Calculated properties

a (110)-oriented RuFeIrSi surface [F$\bar{4}$3m, No. 216] (4.2 Å slab) was studied in r2SCAN+rVV10, where its E$_{vac}$ − E$_F$ equals 4.89 eV.
Within r2SCAN, a (100)-oriented LaYBi surface [P4/nmm, No. 129] (9.2 Å slab) is found to have an E$_{vac}$ − E$_F$ of 3.14 eV.
The (101) surface of Mn2Pd3 [I4/mmm] (9.0 Å film) was studied in BLYP (remark: not the ground state), where its E$_{vac}$ − E$_F$ equals 3.54 eV.
A (010) thin film of ScAsTe (≈8-Å-thick layer, indices in the ordered crystal's lattice basis) was studied in PBEsol, where its E$_{vac}$ − E$_F$ equals 4.43 eV.
Within HSE06, the (010) surface of MnFe4PtNi2 [Cm] (4.1 Å film) is found to have an E$_{vac}$ − E$_F$ of 3.84 eV.
a (100)-oriented Re$_3$Ru surface [Imm2, No. 44] (4.1 Å slab) was studied in r2SCAN, where its E$_{vac}$ − E$_F$ equals 4.48 eV.
Within HSE06, a (10$\bar{1}$0)-oriented HfPtGe surface [P$\bar{6}$2m, No. 189] (17.4 Å slab) is found to have an E$_{vac}$ − E$_F$ of 3.47 eV.
a (110)-oriented Sr$_2$AgGa surface [P4/mmm, No. 123] (5.4 Å slab) was studied in r2SCAN, where its E$_{vac}$ − E$_F$ equals 2.54 eV.
a (11$\bar{2}$0)-oriented TaNi$_2$P$_2$ surface [P$\bar{3}$m1, No. 164] (14.6 Å slab) was studied in optB86b-vdW, where its E$_{vac}$ − E$_F$ equals 4.94 eV.
Within LDA, an atomically thin sheet of Pt$_2$Se$_3$Te [P2$_1$/m, No. 11] (N = 2 layers) is found to have an E$_{vac}$ − E$_F$ of 5.10 eV.
Within r2SCAN+SOC, the (001) surface of CaLaSe2 [I41/amd] (17.8 Å film) (remark: doubtful) is found to have an E$_{vac}$ − E$_F$ of 2.19 eV.
A (001) thin film of ThN (t ≈ 13 Å, outermost Th atoms replaced with Zr) was studied in HSE06, where its E$_{vac}$ − E$_F$ equals 2.61 eV.
Within SOGGA, a (110)-oriented Sc$_2$CoGa surface [Fm$\bar{3}$m, No. 225] (6.8 Å slab) (remark: not the ground state) is found to have an E$_{vac}$ − E$_F$ of 3.75 eV.
a (10$\bar{1}$0)-oriented body-centered cubic V surface (11.1 Å slab) was studied in r2SCAN, where its E$_{vac}$ − E$_F$ equals 3.92 eV. As measured, V (Im-3m) has a work function of 4.41 eV (contact potential).
A (100) thin film of CaCu$_9$Cd$_2$ (t ≈ 8 Å, outermost Cd atoms replaced with Hg) was studied in HSE06, where its E$_{vac}$ − E$_F$ equals 4.34 eV.
a (110)-oriented LaTa$_2$Ru$_3$ surface [P4/mmm, No. 123] (4.4 Å slab) was studied in HSE06, where its E$_{vac}$ − E$_F$ equals 3.77 eV.